r²SCAN ΔSCF on r²SCAN+rVV10 geometries gives a W atom (in C12H30N4W; bonded to 4 N, and to N of the surface) of reacted W(NtBu)2(NMe2)2 (split into C10H24N3W (on N and Ta) and C2H6N (on Ta)) on uncovered, distorted (100) face of TaN in its cubic phase (areal coverage of 0.65 per square nanometer) (remark: not checked against measurements; the thin slab distorts; the surface is metastable, as it has a lower form; the slab is probably too thin, so it may be 0.4 eV off; other products may be lower; less sure for a transition metal in a compound) a core-level W 4f7/2 binding-energy shift (relative to W bonded to 4 N in gaseous W(NtBu)2(NMe2)2, after adding the adsorbate-free surface's work function) of -2.33 eV, an initial-state part of the W 4f7/2 shift (relative to W bonded to 4 N in gaseous W(NtBu)2(NMe2)2, after adding the adsorbate-free surface's work function) of 0.28 eV and a final-state (screening) part of the W 4f7/2 shift (relative to W bonded to 4 N in gaseous W(NtBu)2(NMe2)2, after adding the adsorbate-free surface's work function) of -2.61 eV.

PBEsol ΔSCF on r²SCAN+rVV10 geometries predicts that a W atom (bonded to 4 N, and to 2 Si of the surface) of intact adsorbed W(NtBu)2(NMe2)2 on clean C54-TiSi₂(001) (areal coverage of 0.64 per square nanometer) (remark: not checked against measurements; the thin slab distorts; the surface is metastable, as it has a lower form; partly dissociated, with a bond stretched by over 18%; a bond of the surface opens; less sure for a transition metal in a compound) has a core-level W 4f7/2 binding-energy shift (relative to W bonded to 4 N in gaseous W(NtBu)2(NMe2)2, after adding the adsorbate-free surface's work function) of -2.07 eV.